evGW@r²SCAN predicts that Sc2H2FBr3 (space group P3m1) (+4.5% shear strain between [11-20] and [0001]) has a theoretical band gap of 5.79 eV.
r2SCAN predicts that Ag4CuCl5 (space group R3m, no. 160) has a theoretical band gap of 0.50 eV.
GAM predicts that Ca2GaTe4 (space group P2_1/m, no. 11) has a theoretical band gap of 0.00 eV.
sX-LDA gives Ga2Al3AsSb4 (space group Cm, no. 8) (-1% uniaxial strain along [010]) a theoretical band gap of 0.80 eV.
HSE06 gives Sn2GeSiP4 (space group I-4, no. 82) a theoretical band gap of 0.00 eV.
Experimentally, CdSe (F-43m) has a band gap of 1.67 eV (zincblende). SCAN+rVV10 gives zinc-blende CdSe (space group F-43m, no. 216) a theoretical band gap of 0.92 eV.
r2SCAN predicts that LiAl2B6 (space group P6/mmm, no. 191) has a theoretical band gap of 0.00 eV.
optB86b-vdW gives La2NiPdZn (space group Imm2) a theoretical band gap of 0.00 eV.